Simulation summary

Ca1 Ge2 Pd2 (I4/mmm), DFT-r2SCAN optimised crystal structure by LAK → product of bulk resistivity and electron mean free path for current along a, with constant mean free path 11.0 ×10⁻¹⁶ Ω m², c-axis ρ₀λ figure of merit in the constant-mean-free-path approximation 11.4 ×10⁻¹⁶ Ω m², ρλ product (constant mean free path, from the direction-averaged conductivity) 11.2 ×10⁻¹⁶ Ω m²